Calculated properties

crystal	space group	theory	remark	highest Γ-point phonon frequency [cm^-1]
AlB4N5	R3m	r²SCAN	without LO-TO splitting	1266